Simulation summary

Ca3GeSe4 in Pmmm by PBEsol -> volume 24.5 Å³ per atom
HfPtS2Se2 in P2/m by PBE+D3(BJ) -> mean distance from the Hf site to its 6 nearest neighbours 2.615 Å
LaLu3S4 in Pm-3m by PBE -> bulk modulus 95 GPa
BaCaOSe in P4/mmm, 1.5 GPa by HSE06@PBE -> calculated smallest direct gap 3.202 eV